hafnon (HfSiO4), pair made of substitutional P on the Si site and a Si vacancy (P_Si–V_Si), charge -3, atom: P with 4 O at 1.53 to 1.54 Å, part of the defect
functional: HSE06 ΔSCF on r2SCAN geometries
remark: such values missed their lab check, which had only other elements
P 2p BE shift referenced to the phosphorus-on-silicon defect with charge +1: -1.02 eV

diamond cubic Si (Fd-3m, #227), pair made of a substitutional Pt dopant and a substitutional Sn dopant (Pt_Si–Sn_Si), charge +1, spin 1/2, about Cs symmetry, nucleus: Si with 4 Si at 2.35 to 2.36 Å, 3.77 Å from the atom with the most spin
functional: HSE
remark: the isotropic part lacks core polarization
isotropic ²⁹Si hyperfine parameter A_iso: -10.3 MHz
²⁹Si anisotropic HFCC A_aniso (A∥ = A_iso + 2A_aniso): -2.84 MHz

HfO2 (Pca21), Ti on Hf's site, charge +2, spin 1, about C1 symmetry, nucleus: Ti with 7 O at 1.91 to 2.25 Å, part of the defect, 2.25 Å from the atom with the most spin
functional: DD-PBE0 on HSE06 geometries
remark: transition-metal guests' couplings missed their lab check; a lower, rearranged state exists; much of the isotropic part may be the PAW potential's error; the electron may be partly the host's own; the orbital term is left out, and may be large
⁴⁷Ti isotropic hyperfine coupling constant: 3.24 MHz

Al-doped SrTiO3 perovskite with 1 Al on Ti sites and 1 interstitial hydrogen per 8 f.u., most stable configuration found, fully relaxed, P1 symmetry, pseudocubic a ≤ b ≤ c
functional: DFT-LDA
remark: the same calculation in r2SCAN+rVV10 missed its lab check; the cell is polar, so this may be a frozen ferroelectric's response; omits the quantum motion that keeps real SrTiO3 non-polar
fraction of the a-axis ionic permittivity due to the soft mode: 0.22

4H-SiC (P6_3mc, #186), pair made of substitutional vanadium on the Si site and a Si vacancy, 4H polytype, charge -1, spin 1, on the hexagonal site of Si and the quasi-cubic site of Si, about Cs symmetry, nucleus: Si with 4 C at 1.84 to 1.90 Å, 1.84 Å from the atom with the most spin, mean of 2 alike
functional: HSE
remark: the isotropic part lacks core polarization
smallest-magnitude principal value of the ²⁹Si hyperfine tensor: 11.9 MHz
intermediate-magnitude principal value of the ²⁹Si hyperfine tensor: 12.9 MHz
²⁹Si A-tensor eigenvalue of greatest magnitude: 13.6 MHz

pristine β-Si3N4(0001), C atom (in C5HF6O2; bonded to H and 2 C, and to Si of the surface) of reacted hexafluoroacetylacetone (enol) (split into C5HF6O2 (on N and Si) and H (on N)), adsorbed at a surface density of 0.67 × 10¹⁴ per cm²
functional: PBEsol ΔSCF on r2SCAN+rVV10 geometries
remark: its lab check passed, but had no case like this; the surface is metastable, as it has a lower form; other products may be lower
C 1s core-level binding energy (CLBE, from the surface's pre-adsorption vacuum level, aligned to one measured peak): 290.31 eV

bare Al(111), C atom (in C4H10AlO; bonded to 3 H and C; one of 2 alike) of the adsorbed product of the step AlMe2(OiPr) → AlMe(OiPr)* + Me*, coverage 0.91 per nm²
functional: r2SCAN ΔSCF on r2SCAN+rVV10 geometries
remark: not checked against measurements; the product may have lower forms
initial-state part of the C 1s shift (relative to C bonded to 3 H and C in gaseous AlMe2(OiPr), after adding the adsorbate-free surface's work function): 0.95 eV

F migration at Rh(100) (toward the bulk), θ_F = 10.4 nm⁻² (6 atoms/cell), least-bound adatom, IS: lowest on-surface minimum, FS: lowest subsurface minimum at depth ≤ 2.15 Å, rest of the adlayer still adsorbed
functional: rev-vdW-DF2 + harmonic transition-state theory
remark: not checked against measurements; rough, as the saddle is mainly a motion of other atoms; the saddle leads to a state with another adatom moved
log10 k (k in s⁻¹) at 200 °C: -16.6
log10 k (k in s⁻¹) at 300 °C: -11.5
log10 k (k in s⁻¹) at 400 °C: -8.0

aqueous-phase reaction Si(CF3)(OH)2-OSiH3 + HF breaking the Si-O bond (cluster model of a low-k film or silane monolayer), associative attack at 1 molar etchant, with 3 more water molecules included explicitly
functional: ωB97M-V/SMD//B3LYP-D4
remark: this method missed its lab check
Eel(product complex) − Eel(separated reactants): -44.7 kJ/mol

an extra Mn atom in amorphous Al2O3, charge +3, Fermi level at mid-gap, mean over cells' lowest sites
functional: r2SCAN+rVV10 on r2SCAN geometries
remark: not checked against measurements; a learned potential made the glass; the glass settled further in some cells
solution energy relative to bulk Mn: 1.23 eV
E_sol vs. isolated Mn atom: -2.23 eV

O-vacancy–2H complex near the interface of an amorphous HfO2 overlayer on monolayer WS2, z = 1.1 Å into amorphous HfO2, with z = 0 at interface 1
functional: HISS
remark: one site in one model; the passivant doesn't stay bonded at the defect; the defect moves or rebonds away from this site; the same calculation in HSE06 missed its lab check
thermodynamic charge transition level ε(+4/+2) relative to the valence band maximum of monolayer WS2: 1.71 eV

diamond-cubic Ge (Fd-3m, #227), pair made of a substitutional Al dopant and a substitutional C dopant (Al_Ge–C_Ge), at the measured lattice, charge -1, C3v symmetry, local vibrational mode: the highest of 4, mainly a stretch of Al-C
functional: GGA-PBEsol
harmonic frequency calculated in the 64-atom host supercell with one k-point: 588 cm^-1

(110)-oriented α-PdCl2, reaction PdH* + Cl* + H2(g) → PdH2* + HCl(g) at a top Pd atom (originally bonded to 4 Cl), simulation cell with a 1.55 nm² cross-section parallel to the surface
functional: HSE06-D3(BJ)//r2SCAN+rVV10
remark: not checked against measurements; a state may be metastable
energy change on ligand uptake: 0.97 eV

tetragonal BaTiO3, substitutional Ag on the Ti site (Ag_Ti)
functional: r²SCAN
remark: the perfect host is probably unstable at 0 K
nearest-neighbor Ag-O distance (charge state -3): 2.23 angstrom
off-centre displacement of the Ag atom at charge -3: 0.01 angstrom

the aqueous cleavage of the Si-O bond of Si(OH)2-O in the ring Si(OH)2O(SiH2O)2 (a cluster model of strained SiO2) by H3PO4 with H3O⁺, 3 further explicit waters, etchant at 1 mol/L, its parts already together, associative path
functional: ωB97M-V/SMD//B3LYP-D4
remark: this method missed its lab check
gas-phase electronic contribution to the activation free energy at 25 °C: -28.4 kJ/mol
implicit-solvent correction to the activation free energy at 25 °C: 33.9 kJ/mol
ZPE correction to the activation free energy at 25 °C: 5.7 kJ/mol
thermal contribution to the activation enthalpy (excluding zero-point energy) at 25 °C: -1.7 kJ/mol
entropy term (-TΔS) of the free energy barrier at 25 °C: 62.0 kJ/mol

gaseous B2Cl4, name: diboron tetrachloride
functional: G0W0@ωB97X-D3(BJ)//ωB97X-D3(BJ)
binding energy of occupied level 1 counted down from the HOMO, degenerate levels counted once: 11.0 eV
binding energy of occupied level 2 counted down from the HOMO, degenerate levels counted once: 12.2 eV
binding energy of occupied level 3 counted down from the HOMO, degenerate levels counted once: 12.5 eV
binding energy of occupied level 4 counted down from the HOMO, degenerate levels counted once: 13.1 eV
binding energy of occupied level 5 counted down from the HOMO, degenerate levels counted once: 13.7 eV
binding energy of occupied level 6 counted down from the HOMO, degenerate levels counted once: 15.1 eV